DFT results

La$_2$CuSiI (space group P6$_3$/mmc, #194) | r2SCAN meta-GGA (remark: the magnetic order is undecided) | magnetization M 0.00 Bohr magnetons per atom